Calculated properties

Task: estimate the PBEsol result for La2Pd2Cu [C2/m] (on the lattice of La2Au2Cu).
Answer: calculated E_gap 0.0 eV

Q: What does HSE06 give for La2AsSe [Fmmm]?
A: The calculated E_gap is 0.0 eV.

Task: estimate the HSE12s result for W2MoS4Te2 [Cm].
Answer: calculated E_gap 1.1 eV

Task: estimate the evGW0@r2SCAN result for La2STeH2 [P-3m1].
Answer: calculated E_gap 3.3 eV

Task: estimate the HSE06 result for ordered Mg0.5Cd0.5Te [P-4m2].
Answer: calculated E_gap 2.3 eV

Task: estimate the LDA result for Pd5Cu3 [P4/mmm].
Answer: calculated E_gap 0.0 eV

Task: estimate the RS-DDH result for CsScTe2 [P6_3/mmc] (at the lattice parameters of RbScTe2).
Answer: calculated E_gap 1.5 eV

Task: estimate the PBEsol+SOC result for Fe3Pt [Pm-3n] (spins parallel).
Answer: calculated E_gap 0.0 eV